1. diffusion of the pair of substitutional Si and a vacancy on Cu sites along the (101)[010] symmetric tilt grain boundary in θ-CuAl2: RPBE (remark: not checked against measurements; a lower structure of the clean boundary exists) E_segr vs the same defect in bulk CuAl₂ (<0 = bound) -0.02 eV